- 1T-TiS2: GFN1-xTB (tight binding) (remark: doubtful: it relaxed to a cell whose proportions differ from the given one's by over 8%) density of states within about 0.4 eV of the Fermi energy 0.575 states/eV per atom
- InAlO3 (space group R32): PBEsol direction-averaged optical dielectric constant 4.128
- Si, (001) face, hydrogen-terminated film, 5.4 Å thick: PW91 (remark: doubtful: it includes the strain energy of another functional's geometry) excess energy per unit surface area vs. the bulk and free H2 molecules 0.464 J/m²
- gold indium telluride (AuInTe2) (space group P3m1, trigonal), point defect Zr_In, site fraction 1/9: vdW-DF2 (remark: doubtful: it includes the strain energy of another functional's geometry) substitution energy -0.55 eV